Computed values

| Formula | Space group | System | Functional | Result |
|---|---|---|---|---|
| GeSi3C | Cm | +1% biaxial strain in the (001) plane | DFT-PBE | electronic density of states near the Fermi level (within about 0.2 eV) 0.041 states/eV per atom |
| Fe7Co intermetallic | Im-3m, #229 | under biaxial strain of +2% in the (001) plane, other dimensions fixed | DFT-PBEsol | electronic density of states near the Fermi level (within about 0.2 eV) 0.780 states/eV per atom; spin polarization near the Fermi level 27.29 %; largest single-site spin moment (m_max) 2.412 μB; strain energy 11.28 meV/atom; avg. in-plane stress (+ = tension) 8.244 GPa |